monoclinic HfO2, Pd at the Hf position (Pd(Hf)), charge +1, spin 1/2, about C1 symmetry, nucleus: Hf with 7 O at 2.04 to 2.26 Å, 4.73 Å from the atom with the most spin by r2SCAN on HSE06 geometries (remark: hardly checked against measurements for such a metal; the isotropic part lacks core polarization) → ¹⁷⁷Hf Fermi contact hyperfine interaction -0.27 MHz, axial part (A∥ − A_iso)/2 of the ¹⁷⁷Hf hyperfine tensor 0.64 MHz